First-principles data

Formula & Case & Theory & Remark & Segregation energy at the most stable site, relative to a substitutional site in bulk Ag (negative = favorable segregation) [eV] \\
\hline
sigma-5 (310)[001] symmetric tilt grain boundary in fcc Ag with Ga impurity & 1 solute atom per 1.07 nm² & DFT-PBEsol & the same calculation in r2SCAN missed its lab check & -0.32 \\